{"formula": "CdZn5Te6", "sg": "C222, No. 21", "xc": "DFT-PBE", "remark": "doubtful: it includes the strain energy of another functional's geometry", "formation energy [eV per atom]": -0.27}
{"formula": "CsAgFCl", "sg": "P4/mmm, No. 123", "xc": "PBE+D3(BJ)", "remark": "doubtful: it includes the strain energy of another functional's geometry", "formation energy [eV per atom]": -1.34}
{"formula": "Fe3Ge2", "sg": "P-6m2", "xc": "PET-OMat-S (machine-learned potential)", "formation energy [eV per atom]": -0.07}
{"formula": "WNbCN", "sg": "R3m, No. 160", "xc": "DFT-PBE", "formation energy [eV per atom]": -0.36}
{"formula": "TiGeSiO6", "sg": "P2, No. 3", "xc": "MACE-MPA-0 (machine-learned potential)", "formation energy [eV per atom]": -2.63}
{"formula": "In5Sc3N8", "sg": "P-42m", "xc": "SevenNet-l3i5 (machine-learned potential)", "formation energy [eV per atom]": -0.57}
{"formula": "HfGeSi2O8", "sg": "C2, No. 5", "xc": "SevenNet-0 (machine-learned potential)", "formation energy [eV per atom]": -2.65}
{"formula": "L12 MgAg3", "xc": "DFT-PBEsol", "formation energy [eV per atom]": -0.17}